Calculations on sinoite (disilicon dinitride oxide) with r2SCAN yield a lowest ω_opt(Γ) (< 0 if imaginary) of 184.4 cm-1, a lattice thermal conductivity at 300 K, averaged over x, y and z of 93.80 W/m-K and an orientation-averaged phonon thermal conductivity at 300 K for isotopically pure material of 95.42 W/m-K.

With PET-OMat-S (machine-learned potential), we obtain for Zr4W (I4/m, no. 87) (constrained to the Ta4W lattice) a lowest ω_opt(Γ) (< 0 if imaginary) of 114.3 cm-1.

With HSE06, we obtain for ZnSc2SnN4 (I-4, no. 82) a lowest ω_opt(Γ) (< 0 if imaginary) of 160.6 cm-1.

With HSE06, we obtain for Ag2IrCuAl2 (F222, no. 22) a lowest ω_opt(Γ) (< 0 if imaginary) of 45.39 cm-1.